Simulation summary

We ran HSE06 on r²SCAN geometries on an In atom (neighbours O at 2.14, 2.15, 2.18, 2.22, 2.31 and 2.52 Å; nearest metal Zn at 3.03 Å; 2.76 Å from the defect) at interstitial H (charge 0; as H on metal; nearest metals In at 2.0 Å, Ga at 2.1 Å, Ga at 2.7 Å, Ga at 2.7 Å and In at 2.8 Å) in amorphous InGaZnO4 (cooled at 3 K/ps) (remark: a learned potential made the glass; the structure isn't a minimum in HSE06; this method's Ga and In couplings were 30 to 70% too small in two measured radicals; the isotropic part lacks core polarization; this form is never the stable one in HSE06) and found that its Fermi contact term for ¹¹⁵In is -41.6 MHz, its principal ¹¹⁵In hyperfine coupling constant of least magnitude is -40.6 MHz, its ¹¹⁵In hyperfine interaction along the principal axis of second-strongest coupling is -41.3 MHz and its principal hyperfine parameter A_ii of ¹¹⁵In (largest in magnitude) is -42.8 MHz.